rev-vdW-DF2 predicts that the reaction SiBr4* → SiBr3* + Br* on Si-terminated tetragonal MoSi2(112) has a Si-Br separation at the saddle point for the dissociating bond of 2.29 Å, an absolute value of the transition-state imaginary frequency, frozen slab of 90 cm⁻¹, a total net Bader charge of the adsorbed species in the TS geometry of -0.48 e and a zero-point vibrational energy correction to the forward reaction barrier of -0.04 eV.